Simulation summary

orthorhombic Al2LuLaO6 in Imm2, -1.5% biaxial strain in the (100) plane, other dimensions held
functional: DFT-PBEsol
E(ε) − E(0): 8.108 meV per atom
average in-plane stress (tensile positive): -8.110 GPa